{"formula": "thermal ALD of HfSi on Si-terminated HfSi(210) (axes b < c < a) from Hf(CH3)2Cp2, then SiH2Cl2", "case": "doses: 10 Pa for 2 s then 100 Pa for 10 s, with 5 s purges", "xc": "a mean-field microkinetic model on optB88-vdW//rev-vdW-DF2 (worse than guessing on published processes)", "remark": "this model missed its lab check; the model has no sink for the precursor's carbon, so any that stays limits growth; no growth of HfSi, with solid SiC favoured; that may be false, as this functional puts deposition too far uphill", "net growth per cycle of hafnium at a deposition temperature of 100 °C [atoms/nm²]": 0.00, "net growth per cycle of silicon at a deposition temperature of 100 °C [atoms/nm²]": 0.00, "net growth per cycle of hafnium at a deposition temperature of 200 °C [atoms/nm²]": 0.00, "net growth per cycle of silicon at a deposition temperature of 200 °C [atoms/nm²]": 0.00, "net growth per cycle of hafnium at a deposition temperature of 300 °C [atoms/nm²]": 0.00, "net growth per cycle of silicon at a deposition temperature of 300 °C [atoms/nm²]": 0.00}